Calculations on the etch step (*O)3SiF + CHF3(g) → (*O)2SiF2 + *OCHF2 (CHF3 breaking the Si-O back bond) on α-cristobalite SiO2(101) surface with 4.9 single silanols/nm² (simulation cell of 1.63 nm²) with HSE06-D3(BJ)//r²SCAN+rVV10 with a ωB97M-V cluster correction (remark: r2SCAN+rVV10 missed its lab check on barriers) yield an E_a (from the adsorbed state) of 3.00 eV, a barrier height relative to the separated reactants of 2.70 eV, a ΔE‡_rev of 2.26 eV and a ΔE‡_overall (maximum of E_j − E_i with state j after state i) of 3.00 eV.